DFT results

compound	symmetry	system	theory	result
Sn3Zr5S	P63/mcm, No. 193	-	r2SCAN+D3(BJ)	D(E) averaged from about 0.4 eV below to about 0.4 eV above EF 0.465 states/eV per atom
HfSi2	C2/c, No. 15	Nb-for-Hf substitution, 1 in 10	r²SCAN	D(E) averaged from about 0.4 eV below to about 0.4 eV above EF 0.273 states/eV per atom
Cu5Co3Ru2	P-6m2, No. 187	Ag-for-Cu substitution (site 1 of 3), 6.67% Ag	r²SCAN	D(E) averaged from about 0.4 eV below to about 0.4 eV above EF 0.672 states/eV per atom; near-EF spin polarization -9.12 %; net spin magnetic moment per cell 15.58 μ_B; maximum local spin moment 1.846 μ_B
Sn4Cu3Au	P-3m1, No. 164	neutral vacant Sn site (site 2 of 4), 48-atom cell	HSE	D(E) averaged from about 0.4 eV below to about 0.4 eV above EF 0.295 states/eV per atom
Y5SbBi4	Immm, No. 71	-	r2SCAN+SOC	D(E) averaged from about 0.4 eV below to about 0.4 eV above EF 0.159 states/eV per atom
Pd3Pt	P-6m2, No. 187	Ir-for-Pt substitution, 1 in 9	r²SCAN	D(E) averaged from about 0.4 eV below to about 0.4 eV above EF 1.648 states/eV per atom
cubic Laves phase Pt2Pu	-	Au-for-Pt substitution, 1 in 16	PBEsol+D3(BJ)-ATM	D(E) averaged from about 0.4 eV below to about 0.4 eV above EF 2.200 states/eV per atom; near-EF spin polarization 81.50 %; net spin magnetic moment per cell 41.86 μ_B; maximum local spin moment 4.987 μ_B
W2Hf	P63/mmc, No. 194	Mn-for-W substitution (6-fold site), 1 in 24	r²SCAN	D(E) averaged from about 0.4 eV below to about 0.4 eV above EF 0.480 states/eV per atom
CuRhV6	Pm-3, No. 200	neutral C in an interstitial position, 32-atom cell	r2SCAN+D3(BJ)	D(E) averaged from about 0.4 eV below to about 0.4 eV above EF 0.992 states/eV per atom
MgBa8	I4/mmm, No. 139	-	TPSS	D(E) averaged from about 0.4 eV below to about 0.4 eV above EF 1.510 states/eV per atom
ZrNb3CN3	P3m1	O substituting for N (site 1 of 3), 1 in 12	HSE	D(E) averaged from about 0.4 eV below to about 0.4 eV above EF 0.294 states/eV per atom
Mn2Cr3V3	Pmmm, No. 47	-	HSE	D(E) averaged from about 0.4 eV below to about 0.4 eV above EF 0.424 states/eV per atom
SnZnRhRu	F-43m, No. 216	neutral vacant Sn site, 32-atom cell	r²SCAN	D(E) averaged from about 0.4 eV below to about 0.4 eV above EF 0.612 states/eV per atom
PbAgNa2Cl6	R3, No. 146	-	r²SCAN	D(E) averaged from about 0.4 eV below to about 0.4 eV above EF 0.271 states/eV per atom
rhombohedral MoB2	-	In-for-Mo substitution, 25% In	r²SCAN	D(E) averaged from about 0.4 eV below to about 0.4 eV above EF 0.265 states/eV per atom
Ta3Al	Pm-3n	Zr substituting for Ta, 1 in 24	GGA-PBEsol	D(E) averaged from about 0.4 eV below to about 0.4 eV above EF 1.176 states/eV per atom